DFT results

| crystal | functional | remark | result |
|---|---|---|---|
| interstitial S inside the layer in free-standing monolayer MoSSe (Janus 2H) | HSE06 | the same atoms are lower as another defect; not checked against measurements | E_f (q = 0) vs. α-S 5.18 eV |
| an adatom of Bi on free-standing monolayer 2H-WS2 | HSE06 | not checked against measurements | uncharged defect formation energy with solid bismuth as the reservoir 2.26 eV |
| SH on Te's site in free-standing monolayer 2H-MoTe2 | r2SCAN+rVV10 | not checked against measurements | formation energy when neutral (from α-S, H2 gas and solid Te) -0.19 eV |
| Co on S's site in free-standing monolayer 2H-MoS2 | HSE06 | a hybrid suits the metal reservoir poorly; not checked against measurements | formation energy when neutral (from hcp Co and α-S) 3.31 eV |